Calculated properties

| Crystal | Case | Theory | Remark | Result |
|---|---|---|---|---|
| reaction RuCp2(g) + 10 HCOOH(g) → Ru(s) + 20 CO(g) + 15 H2(g) | - | CCSD(T) with measured sublimation enthalpies | - | reaction enthalpy at 298 K 13.51 eV |
| Be+Si co-substituted rocksalt AlN (cation-site fractions: 12.5% Be, 12.5% Si) | 0 GPa, Al36Be6Si6N48 quasirandom supercell, single configuration | HSE06 on r²SCAN+rVV10 geometries | the same calculation in r2SCAN+rVV10 missed its lab check | energy relative to the wurtzite phase 396.6 meV per formula unit |
| the gas-phase reaction SnH3Cl → SnH3 + Cl | - | PBE0-D3(BJ) | - | bond dissociation enthalpy at 298 K 384.4 kJ/mol; reaction entropy at 298 K and 1 bar 129 J/(mol K) |
| the reaction CH2CH* → C2H2* + H* on Si-terminated Mo3Si(110) | - | RPBE//rev-vdW-DF2 | - | activation barrier from the adsorbed reactant 0.82 eV |